Calculated properties

| Formula | Symmetry | Case | Theory | Remark | Result |
|---|---|---|---|---|---|
| rutile stannic oxide | P4_2/mnm, #136 | complex of an oxygen-site vacancy and zinc replacing tin, charge 0, atom: O with 2 Sn at 2.00 to 2.02 Å and 1 Zn at 2.10 Å, 2.1 Å from the defect | HSE06 ΔSCF on r2SCAN geometries | such values missed their lab check | binding-energy shift of the O 1s photoemission peak from its position in the defect-free material -0.91 eV |
| slab model of the orthorhombic Pca21 HfO2 (111) surface (free-standing, 3 cation layers) | - | polar axis c, bare | one-shot HSE06 on r2SCAN+rVV10 orbitals and geometries | not checked against measurements; the k-mesh can miss a band edge | electron affinity E_vac − EC (bulk EC, surface with positive bound polarization charge) 1.34 eV; electron affinity of the P− face measured from the bulk EC 2.53 eV |
| gaseous S2 | - | name: disulfur | ωB97M-V//ωB97X-D3(BJ) | - | sulfur 3p content of the orbital vacated by vertical electron removal 100 %; rms radius of the orbital vacated by ionization without geometry relaxation 1.6 Å |
| TiRe | Pm-3m | - | r2SCAN meta-GGA | not checked against measurements | ballistic conductance per unit area across the (001) plane 1.22 ×10¹⁵ S/m²; ballistic conductance per unit area across the (110) plane 1.18 ×10¹⁵ S/m²; ballistic conductance per unit area across the (111) plane 1.19 ×10¹⁵ S/m²; direction-averaged specific Sharvin conductance 1.20 ×10¹⁵ S/m² |
| In0.5Ga0.5P(001)-2×2:H | - | reaction InCH3(g) + H* → InH(CH3)* (insertion in a surface bond) at a surface P atom, one H on each dimer, 1.28 nm² cell | transition-state theory on ωB97M-V//r2SCAN+rVV10 | not checked against measurements; one random arrangement of the alloy | log10 of the reaction rate per free site in s⁻¹ from the gas at 1 Torr and 400 °C -0.7; log10 of the reaction rate per free site in s⁻¹ from the gas at 1 Torr and 550 °C -0.1; log10 of the reaction rate per free site in s⁻¹ from the gas at 1 Torr and 700 °C 0.3; log10 of the rate constant in s⁻¹ from the adsorbed state at 400 °C 4.7; log10 of the rate constant in s⁻¹ from the adsorbed state at 550 °C 6.1; log10 of the rate constant in s⁻¹ from the adsorbed state at 700 °C 7.1 |
| first transition state in the aqueous cleavage of the Si-O bond of SiH2(SiH3)-OH (a cluster model of silicon) by HF | - | 3 further explicit waters, etchant at 1 mol/L, associative path; at this point: Si-F forms and 2 H transfers | ωB97M-V/SMD//B3LYP-D4 | - | Si-O Wiberg bond order (bond to the leaving group) 0.55; charge of the central Si in Knizia's intrinsic atomic orbital scheme 0.89 e; leaving O atom charge (IAO) -0.92 e; forming-bond Si–F Wiberg index 0.29 |
| OH-terminated amorphous InGaZnO4 (6.9 OH nm⁻²) | - | surface O atom (bonded to H, Zn and Ga; donating an H bond to F; 0.5 Å below the adsorbate-free surface's top heavy atom) beside reacted HF (split into F (on Ga) and H (on O)), coverage 0.86 per nm² | r2SCAN ΔSCF on r2SCAN+rVV10 geometries | its lab check passed, but had no case like this; one small patch, and a learned potential made the glass; the surface is metastable, as it has a lower form; other products may be lower | EB(O 1s) (adsorbate-free surface E_vac = 0, calibrated to one experimental line) 536.49 eV; O 1s CLS relative to the substrate component 1.94 eV; initial-state term of ΔEB(O 1s) relative to the substrate line 0.58 eV; O 1s final-state shift vs. the substrate line 1.36 eV |
| a 4-atom Mo cluster on α-cristobalite SiO2(101) with 4.9 NH2 per nm² | - | lowest form found, unreacted with the surface | HSE06+D3(BJ)//r2SCAN+rVV10 | the same calculation in r2SCAN+rVV10 missed its lab check; the surface is metastable, as it has a lower form | Eb/n relative to isolated gas-phase atoms (positive = bound) 2.38 eV; energy cost of dividing into two surface-bound clusters with 2 and 2 atoms 1.79 eV |
| a-SiCN:H with 39 at.% H (modeled as Si36N22C28H54) | - | reaction Si-H + NH3 → Si-NH2 + H2 of one molecule with one Si-H bond, at one 1.49 Å bond picked as typical, with the attacked Si bonded to 1 H and 3 C, and the leaving H to 1 Si | PBE0-D3(BJ) on r2SCAN+rVV10 geometries | the same calculation in r2SCAN+rVV10 missed its lab check on reaction energies; the glass is a bond-switching model | overall reaction energy from the separated molecule and glass to the reacted glass and gaseous by-product (negative if exothermic) -0.39 eV |
| bare NiSi(010), in the setting Pnma, whose b is the shortest axis | - | surface Si atom (bonded to 4 Ni and Si, and to Cl of the adsorbate; 0.1 Å above the adsorbate-free surface's top heavy atom) beside reacted WOCl4 (split into Cl3OW (on Ni and Si) and Cl (on Si)), coverage 0.89 per nm² | RPBE ΔSCF on r2SCAN+rVV10 geometries | its lab check passed, but had no case like this; the thin slab distorts; the surface is metastable, as it has a lower form; other products may be lower | Fermi-referenced Si 2p3/2 XPS binding energy calibrated to a single measured peak 99.86 eV; Si 2p3/2 CLS relative to the substrate component 0.19 eV |
| LuCoC2 | Amm2, #38 | r2SCAN structure, axes a < b < c | r2SCAN with spin–orbit coupling | - | ballistic conductance per unit area across the (001) plane 0.272 ×10¹⁵ S/m²; ballistic conductance per unit area across the (100) plane 0.451 ×10¹⁵ S/m²; ballistic conductance per unit area across the (010) plane 0.247 ×10¹⁵ S/m²; ballistic conductance per unit area across the (110) plane 0.399 ×10¹⁵ S/m²; ballistic conductance per unit area across the (101) plane 0.421 ×10¹⁵ S/m²; ballistic conductance per unit area across the (011) plane 0.291 ×10¹⁵ S/m² |
| clean (10-10)-oriented GaN surface | - | C atom (in C3H9Si; bonded to 3 H and Si; C-Si 1.86 Å; one of 2 alike) of the adsorbed product of the step SiMe3(NMe2) → SiMe3* + NMe2*, coverage 1.01 per nm² | r2SCAN on r2SCAN+rVV10 geometries | the product may have lower forms | net Bader charge of the carbon atom in the ground state -0.78 e; Bader atomic charge q(C) in the core-hole final state, hole charge counted -1.42 e; Bader electrons gained by the adsorbate upon core-hole creation (overestimates the charge transfer) 0.15 |